Calculated properties

AsGa3NSb (Cc, No. 9) / PBEsol / bulk modulus K: 78 GPa
Ba2PbSrO4 (P4/mmm) / LDA / bulk modulus K: 102 GPa
AgAuCaPd (I-4m2, No. 119) / PET-MAD-S 1.6 (machine-learned potential) / bulk modulus K: 82 GPa
GaHf2Li (Fm-3m, No. 225) / PET-MAD-S 1.6 (machine-learned potential) / bulk modulus K: 87 GPa
AlN3Sc2 (P-3m1, No. 164) / PBEsol / bulk modulus K: 225 GPa
Co4IrTi (F-43m, No. 216) / MACE-MPA-0 (machine-learned potential) / bulk modulus K: 209 GPa
Al3AsP2 (Pmn21, No. 31) / r2SCAN / bulk modulus K: 86 GPa
TiHfMoSi6 (P2) / MACE-MPA-0 (machine-learned potential) / bulk modulus K: 193 GPa
sodium hexachlorozirconate (Na2ZrCl6) (R-3, No. 148) / rVV10 / bulk modulus K: 16 GPa
AuPtSr2 (P4/mmm, No. 123) / HSE06 / bulk modulus K: 45 GPa
ordered W0.5Mo0.5Si (P21/m, No. 11) / PET-OMat-S (machine-learned potential) / bulk modulus K: 224 GPa
titanium dioxide(B) / PET-OMAD-S (machine-learned potential) / bulk modulus K: 185 GPa [expt.: TiO2 (tetragonal): bulk modulus 206 GPa (293 K, polycrystal average from single-crystal data)]
CaCu2P4 (I4/mmm, No. 139) / SevenNet-0 (machine-learned potential) / bulk modulus K: 68 GPa
CoCs2H6K (Fm-3m, No. 225) / MACE-MPA-0 (machine-learned potential) / bulk modulus K: 23 GPa
LaIrRh (Imma) / PBEsol / bulk modulus K: 174 GPa
EuMoCoP2 (I-4m2) / MACE-MPA-0 (machine-learned potential) / bulk modulus K: 55 GPa
Zn3CdHg2Se4Te2 (Cm) / MACE-MPA-0 (machine-learned potential) / bulk modulus K: 43 GPa
WNi3 (I4/mmm) / GAM / bulk modulus K: 230 GPa
L12 TiNi3 (Pm-3m) / MACE-MPA-0 (machine-learned potential) / bulk modulus K: 201 GPa
BiBr4S4Sb3 (P1, No. 1) / rVV10 / bulk modulus K: 25 GPa
Br2CaZn (R-3m, No. 166) / PET-OMat-S (machine-learned potential) / bulk modulus K: 5 GPa
ordered Hf0.5Ti1.5Al (P-3m1, No. 164) / MACE-MPA-0 (machine-learned potential) / bulk modulus K: 137 GPa
Au2CaPd3 (P6/mmm, No. 191) / PBEsol / bulk modulus K: 131 GPa
GaGd3O (Pm-3m, No. 221) / HSE06 (remark: not the ground state) / bulk modulus K: 78 GPa
As2Ga5P2Sb (R3m, No. 160) / PET-MAD-S 1.6 (machine-learned potential) / bulk modulus K: 65 GPa
Hf2N6Ti3Zr (C2/m, No. 12) / PBEsol (remark: doubtful: it relaxed to a cell whose proportions differ from the given one's by over 8%) / bulk modulus K: 279 GPa
AsLiSr (P4/nmm, No. 129) / PET-OMat-S (machine-learned potential) / bulk modulus K: 39 GPa
In2SSc2 (R-3m, No. 166) / PET-MAD-S 1.6 (machine-learned potential) / bulk modulus K: 64 GPa
AgBi2CuO4 (C2/m, No. 12) / LDA / bulk modulus K: 71 GPa
Hf3Ru4Si (Im-3m, No. 229) / r2SCAN / bulk modulus K: 226 GPa
AlMoPtW (F-43m, No. 216) / PBEsol / bulk modulus K: 246 GPa
CdHg3SeTe3 (Cm, No. 8) / PBEsol / bulk modulus K: 44 GPa